First-principles data

Task: estimate the optB88-vdW//r²SCAN+rVV10 result for the reaction acetone → C3H6O(CH3)* (in which the surface's Si-C bond parts, with what it took from the surface in brackets) on methylated a-SiO₂ slab modeling SiOCH, bearing 2.8 Si-CH₃ groups and 1.4 OH groups per nm² (1.45 nm² periodic slab model) (remark: r2SCAN+rVV10 missed its lab check on barriers; one patch of a glass that a learned potential made; the slab may have a lower form).
Answer: activation barrier relative to the adsorbed state 3.09 eV and ΔE_TS (vs. separated reactants) 2.11 eV

Task: estimate the HSE06-D3(BJ)//r²SCAN+rVV10 result for the reaction Cl* + H* → HCl(g) (recombinative desorption) at facing atoms of two dimer rows (Si-Cl and Ge-H) on otherwise clean Si(001)-2×1 (2.36 nm² cell) (remark: r2SCAN+rVV10 missed its lab check on barriers; a state with two lone dangling bonds may have a lower, spin-polarized form).
Answer: activation energy E_a 1.90 eV, reverse barrier from the adsorbed products 0.14 eV and max(E_j − E_i) over all states i and later states j of the reaction path, including the desorbed state 2.17 eV

Q: What does r²SCAN+rVV10 give for the reaction C6H13S* → C6H12 + S* + H* at a full inhibitor layer of hexanethiol (bound by HexSH + OH* → C6H13S* + H2O; 4.2 per nm²) on amorphous HfO₂ surface bearing 6.7 OH groups per nm² (1.19 nm² periodic slab model) (remark: this method missed its lab check on layers' densities and losses; one patch of a glass that a learned potential made)?
A: The reaction barrier is 2.19 eV, the reaction energy excluding product desorption is 1.02 eV, the reaction energy ΔE, products fully separated is 1.92 eV and the by-product desorption energy is 0.90 eV.

Task: estimate the RPBE//r²SCAN+rVV10 result for the etch step (*Cl)2(*O)3AlCl → the surface without it + AlCl3(g) (AlCl3 leaving; once the site has reacted with 3 HCl) on Al₂O₃(0001) (α phase, bare surface) (in-plane supercell area: 1.37 nm2) (remark: not checked against measurements; the products lie above the transition state; the saddle covers only part of the step).
Answer: energy barrier 2.29 eV and largest cumulative energy rise from any state to a later one on the reaction and desorption pathway 4.36 eV

Task: estimate the r²SCAN+rVV10 result for the reaction SiH2Cl2(g) → SiH2Cl* + Cl* (dissociative adsorption) at the two atoms of one dimer (bare Si and bare Si) on Si(001)-(2×1):Cl surface, apart from the reacting sites (2.36 nm² simulation cell) (remark: this method missed its lab check on barriers).
Answer: E_a from the adsorbed state 0.14 eV, relative energy of the transition state (zero = separated reactants) -0.51 eV, reverse barrier 1.77 eV and energetic span of the reaction path (largest rise from any state to a later one) 0.14 eV

Task: estimate the HSE06-D3(BJ)//r²SCAN+rVV10 result for the reaction aniline → NHPh* + H* (by N-H scission, opening one of the surface's Si-N bonds) on (0001) surface of β-Si₃N₄ with 6.0 OH and 6.0 NH groups per square nanometre (1.50 nm² periodic slab model) (remark: r2SCAN+rVV10 missed its lab check on barriers; the slab has a lower form).
Answer: activation barrier relative to the adsorbed state 2.79 eV and ΔE_TS (vs. separated reactants) 1.96 eV